Computed values

Within PBEsol on HSE06 geometries, a W substitutional on Hf complexed with a Lu substitutional on Hf in monoclinic hafnium oxide (charge -1, spin 1, about C1 symmetry, nucleus: Hf with 7 O at 2.04 to 2.24 Å, 3.41 Å from the atom with the most spin) (remark: hardly checked against measurements for such a metal; the isotropic part lacks core polarization) is found to have an isotropic ¹⁷⁷Hf hyperfine coupling a of 9.78 MHz and an axial ¹⁷⁷Hf hyperfine coupling b (A∥ = a + 2b) of 0.29 MHz.